[HISS] CoPSe (space group P21/c), (100) surface, 11.1 Å film (remark: doubtful: it includes the strain energy of another functional's geometry): surface energy = 0.69 J/m2